First-principles data

Task: estimate the r²SCAN+rVV10 result for pertechnetyl fluoride (TcO3F) (P2_1/c).
Answer: technetium phonon band centre 289 cm^-1, oxygen phonon band centre 465 cm^-1 and fluorine phonon band centre 336 cm^-1

Q: What does r2SCAN give for B6GdH24K3 (P2_1/c)?
A: The 1D u_rms(K) at 298 K is 0.206 Å, the 1D u_rms(Gd) at 298 K is 0.137 Å, the 1D u_rms(B) at 298 K is 0.181 Å and the 1D u_rms(H) at 298 K is 0.261 Å.

Q: What does r²SCAN + SOC give for GeS3Sn (P2_1/c)?
A: The undoped Seebeck coefficient at 900 K in the density-of-states scattering model is 649 μV/K.

Task: estimate the r²SCAN+rVV10 result for cadmium bromide (CdBr2) (R-3m) (absolute temperature 300 K).
Answer: median velocity of phonons carrying heat along the worst-conducting direction 1.0 km s⁻¹ and median heat-carrier lifetime in the least thermally conductive direction 31 ps

Q: What does r²SCAN+U give for MnSb2O4 (P42/mbc) (at 300 K)?
A: The lattice thermal conductivity along the a axis within a single 100 nm grain is 1.9 W m⁻¹ K⁻¹, the lattice thermal conductivity along the b axis within a single 100 nm grain is 1.9 W m⁻¹ K⁻¹ and the lattice contribution to the thermal conductivity along c within one grain of size 100 nm is 2.8 W m⁻¹ K⁻¹.

Task: estimate the HSE06 + SOC result for free holes in Ba2INaO6 (Fm-3m).
Answer: Seebeck coefficient S at T = 600 K and doping concentration 1e+18 cm⁻³ 829 μV/K, Seebeck coefficient S at T = 600 K and doping concentration 1e+19 cm⁻³ 630 μV/K, Seebeck coefficient S at T = 600 K and doping concentration 1e+20 cm⁻³ 432 μV/K and Seebeck coefficient S at T = 600 K and doping concentration 1e+21 cm⁻³ 235 μV/K

Q: What does r²SCAN + SOC give for holes in TlAs2O6 (P-31m)?
A: The Seebeck coefficient S at room temperature and doping concentration 1e+18 cm⁻³ is 678 μV/K, the Seebeck coefficient S at room temperature and doping concentration 1e+19 cm⁻³ is 481 μV/K, the Seebeck coefficient S at room temperature and doping concentration 1e+20 cm⁻³ is 288 μV/K and the Seebeck coefficient S at room temperature and doping concentration 1e+21 cm⁻³ is 126 μV/K.

Q: What does r²SCAN+U give for CrO8RbS2 (P-3) (absolute temperature 300 K)?
A: The lattice thermal conductivity along the a axis within a single 100 nm grain is 2.5 W m⁻¹ K⁻¹, the lattice thermal conductivity along the b axis within a single 100 nm grain is 2.5 W m⁻¹ K⁻¹ and the lattice contribution to the thermal conductivity along c within one grain of size 100 nm is 0.72 W m⁻¹ K⁻¹.